At the DFT (PBEsol) level, In4GaP4As (space group I-4m2) shows an elastic stiffness constant C13 of 52.44 GPa, an elastic stiffness constant C33 of 97.60 GPa, an elastic stiffness constant C44 of 43.55 GPa, a Poisson's ratio (Voigt–Reuss–Hill average) of 0.286, an estimated Vickers hardness (empirical correlation) of 5.060 GPa and a polycrystalline longitudinal sound velocity of 4.789 km s⁻¹.